[mBEEF] CdI2, neutral I vacancy in a sheet, 36-atom cell: electron work function = 3.88 eV
[r2SCAN] Al3Pt2La2Mg [Cm], (010) facet, film 6.5 angstroms in thickness: electron work function = 3.35 eV